PBEsol predicts that the Ba-Pt-Cu compound Ba2PtCu [P2_1/m] has a bulk modulus of 31 GPa.
DD-PBE0 gives cadmium magnesium zinc telluride (CdMg2ZnTe4) [Pmm2] a calculated energy gap of 2.32 eV.
r²SCAN gives MgAs2O6 [P-421m] a bulk modulus of 175 GPa.
TM gives the Sr-Zn-In compound SrZnIn3 [I4mm] an electronic density of states near the Fermi level (within about 0.2 eV) of 0.267 states/eV per atom.